Simulation summary

When wurtzite ZnO with Be on 25% of the cation sites ((0001) film at -1% biaxial strain, one quasi-random Zn36Be12O48 cell, single domain) is calculated with r²SCAN+rVV10 (remark: not checked against measurements), the elastic constant C11 is 251 GPa, the elastic constant C12 is 140 GPa, the elastic constant C13 is 120 GPa, the elastic constant C33 is 266 GPa and the elastic constant C44 is 49 GPa.
We ran r²SCAN on an In atom (bonded to 5 O; 2.81 Å from the defect) at an O vacancy holding two H (charge 0; as two H on metals; the missing O was bonded to 1 In, 1 Ga and 2 Zn; nearest metals Zn at 2.0 Å, Zn at 2.0 Å, Ga at 2.5 Å, In at 2.8 Å and Zn at 3.1 Å) in In-Ga-Zn oxide (amorphous, 2:1:2 metal atomic ratio) (remark: not checked against measurements; a learned potential made the glass; includes a lasting rearrangement of the glass; with the core hole its sign may differ) and found that its initial-state chemical shift of the In 1s binding energy from its mean in the defect-free film is 0.27 eV and its In 1s BE shift (initial state only, same atom, defective minus pristine) is 0.06 eV.
We ran r²SCAN+rVV10 on the reaction Cu(hfac)2 → Cu(hfac)* + hfac* (Cu(hfac)2 = bis(hexafluoroacetylacetonato)copper) on bare Cu(111) slab (1.48 nm² cell) (remark: not checked against measurements) and found that its annealed-surface reaction energy, separated reactants to adsorbed products is -2.20 eV.
When cleavage of hydrogen from surface-bound CHC, with C2 and H both staying adsorbed, on Al3Ta(110) terminated by aluminum is calculated with optB88-vdW//rev-vdW-DF2 (remark: the same calculation in rev-vdW-DF2 missed its lab check), the activation energy from the adsorbed reactant is 0.93 eV.
When perovskite-type SrTiO3 with 2 Gd and 1 vacancy, both on the Sr sublattice, per 8 formula units (lowest arrangement found, stress-free, space group Pmm2, pseudocubic axes a ≤ b ≤ c) is calculated with PBEsol on r²SCAN+rVV10 geometries (remark: not checked against measurements), the average BEC of Sr along a is 2.51 e, the average Sr Born charge Z* parallel to b is 2.53 e, the mean cc component of the Born effective charge tensor of Sr is 2.69 e, the average BEC of Gd along a is 4.10 e, the average Gd Born charge Z* parallel to b is 4.08 e and the mean cc component of the Born effective charge tensor of Gd is 3.54 e.
When an O atom (bonded to 1 In, 1 Ga and 1 Zn; 3.97 Å from the defect) at an O vacancy holding one H (charge +1; as H on metal; the missing O was bonded to 2 In, 1 Ga and 1 Zn; nearest metals In at 2.0 Å, Zn at 2.1 Å, Ga at 2.2 Å, In at 2.8 Å and Zn at 3.2 Å) in amorphous form of InGaZnO4 is calculated with r²SCAN (remark: such values missed their lab check; a learned potential made the glass), the ¹⁷O QCC (C_Q) is 4.28 MHz and the quadrupolar asymmetry is 0.76.
We ran collision theory for hard spheres 5 Å across on the gas-phase abstraction reaction of TiBr4 with SiH3 to give TiBr3 and SiH3Br (remark: not checked against measurements; no saddle was found, and the real rate may be far lower) and found that its log10 of an upper limit on the rate constant (cm³ molecule⁻¹ s⁻¹) at 100 °C in the high-pressure limit is -9.4, its log10 of an upper limit on the rate constant (cm³ molecule⁻¹ s⁻¹) at 200 °C in the high-pressure limit is -9.3, its log10 of an upper limit on the rate constant (cm³ molecule⁻¹ s⁻¹) at 300 °C in the high-pressure limit is -9.3 and its log10 of an upper limit on the rate constant (cm³ molecule⁻¹ s⁻¹) at 400 °C in the high-pressure limit is -9.3.
We ran ωB97X-D3(BJ) on gaseous MoCl3(NCMe)⁻ (quintet, anion of: (acetonitrile)trichloromolybdenum) and found that its smallest molybdenum–chlorine internuclear separation (central atom to ligand) is 2.392 Å, its longest Mo–Cl distance from the central atom to a ligand is 2.440 Å, its Mo-N internuclear distance is 2.154 Å, its smallest Cl–Mo–Cl bond angle is 95 deg, its θ_max(Cl–Mo–Cl) is 169 deg and its θ_min(Cl–Mo–N) is 84 deg.
We ran B2GP-PLYP-D3(BJ)//ωB97X-D3(BJ) on the SiCl2Br + Br channel of gas-phase SiCl2Br2 dissociation (remark: not checked against measurements) and found that its bond strength (BDE, 0 K) is 3.81 eV.
We ran optB88-vdW//rev-vdW-DF2 on acac adsorbed on Ni/Si-terminated NiSi(111) (acac: acetylacetonate) (remark: the same calculation in rev-vdW-DF2 missed its lab check) and found that its formation energy relative to CH4(g), H2O(g) and H2(g) is 2.89 eV.
When Zn/Hf co-substituted AlN in the layered hexagonal phase, kept flat, with cation-site fractions of 4.17% and 4.17%, respectively (stress-free, one quasi-random Al44Zn2Hf2N48 cell) is calculated with r²SCAN+rVV10, the volume/cation is 19.91 Å³ and the axial ratio is 1.264.
We ran scalar-relativistic ωB97M-V on a two-atom system of uncharged Mg and Hf in free space (lowest electronic state found, relative to the separate atoms) (remark: not checked against measurements; lacks spin-orbit coupling, which matters here) and found that its energy relative to the separated atoms at R = 2.6 Å is 0.207 eV and its energy relative to the separated atoms at R = 2.8 Å is -0.060 eV.
When H2 adsorbed on a-TiO2 (4.1 OH/nm²) bearing O-MoO2Cl* from O-H* + MoO2Cl2 → O-MoO2Cl* + HCl (1.46 nm² cell) is calculated with r²SCAN+rVV10 (remark: one patch of a glass that a learned potential made; the precursor's own reaction is doubtful), the d_min(H_molecule–O_surface) is 2.76 Å and the net charge of the adsorbed molecule by Bader charge analysis is 0.00 e.
When a F substitutional on O in hexagonal La2O3 in #164 (charge 0, spin 1/2, on the O site with 6 La at a mean 2.73 Å, about C3v symmetry, nucleus: O with 4 La at 2.33 to 2.46 Å, 2.46 Å from the atom with the most spin, mean of 3 alike) is calculated with r²SCAN on HSE06 geometries (remark: this charge is never the stable one; the defect's images may have set the spin's place; the sign means little, as η is near 1), the nuclear quadrupole coupling constant of ¹⁷O is 0.95 MHz.
When Ge-H scission by HF2⁻ (aq., Ge(SiH3)2(OH)-H cluster for SiGe) (3 further explicit waters, etchant at 1 mol/L, direct path with no adduct) is calculated with ωB97M-V/C-PCM//B3LYP-D4 (remark: this method missed its lab check; the change with temperature is unreliable; ωB97M-V's barriers for Ge and SiGe are far above those from measured etch rates), the log10(k_Eyring/s⁻¹) per bond at 80 °C with 1 mol/L etchant is -4.9.
We ran RPBE ΔSCF on r²SCAN+rVV10 geometries on a C atom (bonded to H and 2 C; one of 3 alike) of intact adsorbed pyridine on bare NiAl (110) substrate (coverage 1.08 per nm²) (remark: its lab check passed, but had no case like this; a charge-transfer final state, so the main line may lie higher) and found that its carbon 1s electron binding energy below the Fermi level after calibration against a single experimental peak is 285.01 eV.